Formula, Symmetry, Case, Functional, Remark, Heat of formation [eV/atom]
Ba2PbTe3, #164, -, GGA-PBEsol, -, -1.27
Y2Au4In3, #164, -, GGA-PBEsol, -, -0.61
Be2AlGaSi2N6, #1, -, r2SCAN+D3(BJ), doubtful: it includes the strain energy of another functional's geometry, -1.28
WMo2CrC4, #44, "Imm2 configuration, 44% heteroatomic pairs", MACE-MPA-0 (machine-learned potential), -, -0.04